Compound & Space group & Case & Theory & Defect's donor level, below the conduction-band bottom [eV] & Defect's acceptor level, above the valence-band top [eV] & Defect's deepest level, from the nearer band edge [eV] \\
\hline
AgMg$_2$InTe$_4$ & Pc, No. 7 & H at an interstitial site & r2SCAN, against HSE06's band edges & 0.77 & 1.16 & 0.77 \\